DFT results

Ti(CH3CH(CH3)OH)(CH3CH(CH3)O)3N adsorbed on N/Ti-terminated TiN(100) | rev-vdW-DF2 | net Bader charge on the adsorbate: -1.20 e | work function change on adsorption (one adsorbate per 1.34 nm²): -0.15 eV | highest harmonic wavenumber of the adsorbate: 3069 cm-1
amorphous In-Ga-Zn-O (In:Ga:Zn = 1:4:1), O atom (bonded to 1 In, 1 Ga and 2 Zn; 2.62 Å from the defect) at interstitial H (charge -1; as H on metal; nearest metals Ga at 1.6 Å, Zn at 2.5 Å, Ga at 2.7 Å, In at 2.9 Å and In at 3.3 Å) | LAK on r²SCAN geometries (remark: such values missed their lab check; a learned potential made the glass; usually not the lowest form at this charge) | quadrupole coupling C_Q of ¹⁷O: -3.13 MHz
gas-phase dissociative electron attachment e⁻ + nBuSH → nPr + CH2SH⁻, parent molecule: 1-butanethiol | B2GP-PLYP-D3(BJ)//ωB97X-D3(BJ) (remark: not checked against measurements) | thermochemical threshold energy at 0 K: 2.94 eV
dysprosium- and fluorine-doped TiO2 anatase (1 Dy in place of titanium and 1 F in place of oxygen in 8 formula units), lowest arrangement found, stress-free, space group Cm | r²SCAN+rVV10 (remark: not checked against measurements; the anatase cell is probably only metastable) | effective coordination number of Dy: 5.7 | largest displacement of Dy from its ideal site: 0.04 Å | largest displacement of O from its ideal site: 0.43 Å | largest displacement of F from its ideal site: 0.68 Å
zinc-blende GeSi (F-43m), point defect Pb_{Si}, with the pure elements as reservoirs | rev-vdW-DF2 with HSE06 band edges (remark: not checked against measurements) | formation energy with Fermi level in mid gap: 1.30 eV | most stable charge with Fermi level in mid gap: 0.00 e
reaction Ru(cyclo[CH2CHCHCHCHCH])* → Ru* + cyclo[CH2CHCHCHCHCH]* on Ru(0001) precovered with 9.8 O per nm², 1.02 nm² cell | harmonic transition-state theory on RPBE//rev-vdW-DF2 (remark: the barrier may be too high, as the path starts above the reactants' lowest state; the layer rearranges into a higher form than its reference, and a lower one may exist; DFT didn't follow the whole path) | log10 of the forward rate constant in s⁻¹ (200 °C): -27.2 | log10 of the forward rate constant in s⁻¹ (300 °C): -20.5 | log10 of the forward rate constant in s⁻¹ (400 °C): -15.8
the aqueous oxidation of the Si-Si bond of SiH2(OH)-SiH2BH3⁻ (a cluster model of boron-doped silicon) by peracetic acid, 3 further explicit waters, etchant at 1 mol/L, an alternative to the lowest path found, one-step oxidation | ωB97M-V/SMD//B3LYP-D4 (remark: this method missed its lab check) | Gibbs energy barrier at 25 °C (largest rise from the reactants or any minimum reached first): 104.1 kJ/mol
Ti2AlC MAX phase (P63/mmc) | r²SCAN + Boltzmann transport with electron-phonon scattering (remark: this method missed its lab check) | phonon-limited resistivity at 295 K (along a): 8.22 μΩ cm | phonon-limited resistivity at 295 K (along c): 32.1 μΩ cm | phonon-limited resistivity at 295 K (from the conductivity's mean over directions): 10.9 μΩ cm | electron mean free path at 295 K, as ρλ over the phonon-limited resistivity: 15.3 nm
Si-H-terminated α-cristobalite SiO2(101) (4.9 groups/nm²), reaction MoOCl4 → MoOCl4* (with its Mo=O added across a bond of the surface's Si, which opens), 1.63 nm² cell, gas at 10 Pa | transition-state theory on optB88-vdW//r²SCAN+rVV10 (remark: r2SCAN+rVV10 missed its lab check on sticking probabilities; with estimated vibrations) | log10 of the rate constant of the reaction from the adsorbed state in s⁻¹ (250 °C): -2.6
amorphous In-Ga-Zn-O (In:Ga:Zn = 1:1:2), 15 O atoms (those within 4 Å of the defect) at an O vacancy holding two H (charge 0; as two H on metals; the missing O was bonded to 2 In and 2 Zn; nearest metals Zn at 1.8 Å, In at 2.2 Å, In at 2.4 Å, Zn at 3.0 Å and Ga at 3.4 Å) | r²SCAN (remark: not checked against measurements; a learned potential made the glass) | mean initial-state O 1s binding-energy shift (relative to the same atoms without the defect): 0.02 eV
beta-Si3N4 (0001) with 6.0 OH and 6.0 NH groups per nm², reaction O-H* + MoCp2H2 → O-MoH(C5H5)2* + H2 (MoCp2H2 = bis(cyclopentadienyl)dihydridomolybdenum), 1.50 nm² cell | HSE06-D3(BJ)//r²SCAN+rVV10 (remark: r2SCAN+rVV10 missed its lab check on barriers; the slab has a lower form) | activation barrier (from the adsorbed state): 1.82 eV | transition-state energy (relative to the separated reactants): 0.89 eV
interstitial O in amorphous In-Ga-Zn oxide (In:Ga:Zn = 10:1:1), charge -1, with O bonded to In at 2.11 Å, In at 2.15 Å, In at 2.35 Å | r²SCAN (remark: a learned potential made the glass) | Bader charge of that O: -0.93 e
aminated (001)-oriented monoclinic HfO2 with surface densities of 3.8 nm⁻² for bridging NH2 and 3.8 nm⁻² for bridging OH, surface Hf atom (bonded to 5 O and N, and to Cl of the adsorbate; 1.2 Å below the adsorbate-free surface's top heavy atom) beside reacted SiMe3Cl (split into C3H9Si (on N) and Cl (on Hf)), coverage 0.95 per nm² | HSE06 ΔSCF on r²SCAN+rVV10 geometries (remark: its lab check passed, but had no case like this; the surface is metastable, as it has a lower form; its calibration, in a metal, may not carry over; other products may be lower; less sure for a transition metal in a compound) | core-level Hf 4f7/2 binding energy (from the vacuum level of the adsorbate-free surface, calibrated to one measured line): 20.52 eV
isolated neutral Zn–Xe atom pair, lowest electronic state found, head-on collision, by centre-of-mass energy | scalar-relativistic MP2 (remark: not checked against measurements) | distance of closest approach (at 1 eV): 2.584 Å | distance of closest approach (at 3 eV): 2.169 Å | distance of closest approach (at 10 eV): 1.763 Å | distance of closest approach (at 30 eV): 1.444 Å | distance of closest approach (at 100 eV): 1.133 Å | distance of closest approach (at 300 eV): 0.891 Å
Al_n cluster (n = 3) on a 4H-SiC(0001) slab with all top Si atoms singly H-terminated, lowest flat-lying form | r²SCAN+rVV10 (remark: the flat form isn't level) | shortest Al-Al distance within the cluster: 2.50 Å | shortest distance to a surface H atom: 3.23 Å | net Bader charge on the cluster: 0.06 e | net Hirshfeld spin moment on the cluster: 0.9 μB | adhesion energy against the free cluster frozen in this shape (positive if bound): 0.24 eV
Ru(dmbd)(CO)3 adsorbed on Al-terminated RuAl(100) precovered with 4.3 C2H5 per nm², 1.61 nm² cell, dmbd: 2,3-dimethylbutadiene | rev-vdW-DF2 (remark: this method missed its lab check on clean surfaces) | adsorption energy (negative if bound): -0.56 eV
the gas-phase dissociative ionization e⁻ + La(SMe)3 → La(SMe)2 + SMe⁺ + 2 e⁻ | PBE0-D3(BJ)//ωB97X-D3(BJ) (remark: not checked against measurements) | thermochemical threshold energy at 0 K: 12.91 eV
Zr segregated at the Σ9 (221)[1-10] symmetric tilt grain boundary in bcc Mo, one solute atom per 0.89 nm² | r²SCAN (remark: not checked against measurements) | free-surface segregation energy from a substitutional site in bulk Mo (negative if bound) (solute left where the cleavage finds it): -1.11 eV
wurtzite BeO (P63mc), vanadium substituting for beryllium | DD-RSH-CAM | distance from the V atom to its nearest neighbour, O (charge +3): 1.68 Å | displacement of the V atom from the lattice site (charge +3): 0.07 Å | distance from the V atom to its nearest neighbour, O (charge +2): 1.73 Å | displacement of the V atom from the lattice site (charge +2): 0.21 Å | distance from the V atom to its nearest neighbour, O (charge +1): 1.84 Å | displacement of the V atom from the lattice site (charge +1): 0.16 Å
metathesis reaction MoO2Br2 + SiH2Cl2 → MoH(O)2Br + SiHBrCl2 in the gas phase | ωB97X-D3(BJ) | reaction entropy at 298 K and 1 bar: 14.9 J/(mol K) | zero-point contribution to the reaction enthalpy: -2.3 kJ/mol
gas-phase reaction OsCp2 + H2O → OsCp(OH) + CpH | r²SCAN-D4//PBE0-D3(BJ) (remark: not checked against measurements; the saddle lies below the separated products; the barrier from the reactants' complex may be much higher) | activation enthalpy at 298 K (one step, from separated reactants): 180.4 kJ/mol
monoclinic ZrO2 (P21/c), point defect Fe_{Zr}, charge +1, spin 5/2, about C1 symmetry, nucleus: O with 1 Fe at 2.22 Å and 2 Zr at 2.25 to 2.28 Å, 2.22 Å from the atom with the most spin | HSE | net p spin on the atom (in its PAW sphere): 0.757 electrons
the reaction cyclo[CCH2CH2CHCHCH2CH2CH]* + O* → cyclo[CCH2CH2CHCCH2CH2CH]* + OH* on Ir(111) | rev-vdW-DF2 (remark: this method missed its lab check) | activation barrier from the separately adsorbed reactants: 1.23 eV
amorphous In-Ga-Zn-O (In:Ga:Zn = 3:1:2), In atom (with a share of the trapped electrons; neighbours O at 2.10, 2.19, 2.22 and 2.34 Å; nearest metal In at 2.81 Å; 3.29 Å from the defect) at interstitial H (charge -1; as a hydroxyl; nearest metals In at 2.6 Å, In at 2.7 Å, In at 3.0 Å, In at 3.0 Å and In at 3.1 Å) | HSE06 on r²SCAN geometries (remark: such values missed their lab check, which had only other elements; a learned potential made the glass; the structure isn't a minimum in HSE06; it may ionize in a larger cell; metals trap two of the electrons, and in HSE06 such forms are almost never as stable as charge +1; includes a lasting rearrangement of the glass) | quadrupole coupling C_Q of ¹¹⁵In: -252 MHz | field-gradient asymmetry η: 0.20
wurtzite AlN with La on 8.33% of the cation sites, (0001) film at -2% biaxial strain, one quasi-random Al44La4N48 cell, uniform polarization reversal through the layered hexagonal structure | r²SCAN (remark: not checked against measurements) | switching barrier: 538.2 meV per formula unit | energy of the reversed state relative to the start, with the dopants left in place: 0.6 meV per formula unit | spontaneous polarization (half the charge switched along c): 136.4 μC/cm²
reaction MoBr4* + Si* → MoBr3* + SiBr* on Mo/Si-terminated tetragonal MoSi2(110) | harmonic transition-state theory on r²SCAN+rVV10//rev-vdW-DF2 (remark: the same calculation in rev-vdW-DF2 missed its lab check on barriers) | log10 of the forward rate constant in s⁻¹ (200 °C, per site at unit coverages): 1.4 | log10 of the forward rate constant in s⁻¹ (300 °C, per site at unit coverages): 3.5 | log10 of the forward rate constant in s⁻¹ (400 °C, per site at unit coverages): 5.0 | log10 of the backward rate constant in s⁻¹ (300 °C, per site at unit coverages): 11.9
amorphous In-Ga oxide (In:Ga = 3:1), O atom (bonded to 3 In; 3.32 Å from the defect) at an O vacancy holding one H (charge +1; as H on metal; the missing O was bonded to 3 In and 1 Ga; nearest metals Ga at 1.7 Å, In at 2.2 Å, In at 2.5 Å, Ga at 3.3 Å and In at 3.4 Å) | r²SCAN (remark: not checked against measurements; a learned potential made the glass; without the cell's charged background, about 0.2 eV higher per unit of positive charge; with the core hole its sign may differ) | initial-state O 1s binding-energy shift (relative to its element's mean in the defect-free film): 0.24 eV | initial-state O 1s binding-energy shift (relative to the same atom without the defect): 0.13 eV
reaction Ti(CH3)2Cp2(g) + 4 SiHCl3(g) + 4 H2(g) → TiSi2(s) + 2 SiCl4(g) + 6 C2H4(g) + 4 HCl(g) | r²SCAN+rVV10//rev-vdW-DF2 (remark: this method missed its lab check, putting depositions too far uphill) | electronic reaction energy: 4.42 eV | reaction free energy with each gas at 1 bar (200 °C): 2.33 eV | reaction free energy with each gas at 1 bar (300 °C): 1.81 eV | reaction free energy with each gas at 1 bar (400 °C): 1.31 eV
gaseous SiS2, name: silicon disulfide | binary-encounter-Bethe (BEB) theory on Hartree-Fock orbitals with an ωB97M-V threshold (remark: not checked against measurements) | electron-impact ionization rate coefficient (Maxwellian electrons, kT = 2 eV): 3.4e-16 m³/s | electron-impact ionization rate coefficient (Maxwellian electrons, kT = 3 eV): 2.8e-15 m³/s | electron-impact ionization rate coefficient (Maxwellian electrons, kT = 5 eV): 1.8e-14 m³/s | electron-impact ionization rate coefficient (Maxwellian electrons, kT = 10 eV): 8.3e-14 m³/s
ZnGaInO4 (P2/m), point defect N_{i}, with its cations ordered, in the lowest form on its migration path | r²SCAN (remark: a rival form or path lies close; not checked against measurements) | lowest principal value of the elastic dipole (positive if it expands the crystal) (charge -1, Fermi level at the valence band top): 3.2 eV | middle principal value of the elastic dipole (positive if it expands the crystal) (charge -1, Fermi level at the valence band top): 12.5 eV | highest principal value of the elastic dipole (positive if it expands the crystal) (charge -1, Fermi level at the valence band top): 21.4 eV
a-WO3 with 4.1 OH/nm² (W native oxide model), reaction OH* + Hacac → acac* + H2O (Hacac = acetylacetone (enol)), 1.46 nm² cell, gas at 10 Pa | transition-state theory on rev-vdW-DF2//r²SCAN+rVV10 (remark: this method missed its lab check on sticking probabilities; one patch of a glass that a learned potential made; with estimated vibrations) | Arrhenius activation energy of the reaction from the adsorbed state (250 °C): 1.28 eV | log10 of the rate constant of the reaction from the adsorbed state in s⁻¹ (250 °C): 0.7 | log10 of the reaction probability per collision (250 °C): -10.5
α-quartz GeO2 (P3121), vacancy of O next to a vacancy of O, charge -1, spin 1/2, about C2 symmetry, nucleus: O with 2 Ge at 1.72 to 1.81 Å, 4.15 Å from the atom with the most spin, mean of 2 alike | HSE | isotropic ¹⁷O hyperfine coupling a: -36.6 MHz | axial ¹⁷O hyperfine coupling b (A∥ = a + 2b): -8.44 MHz | quadrupole coupling eQVzz/h of ¹⁷O: -7.04 MHz | field-gradient asymmetry η: 0.66 | net spin on the atom (in its Voronoi cell): 0.051 electrons | net s spin on the atom (in its PAW sphere): 0.004 electrons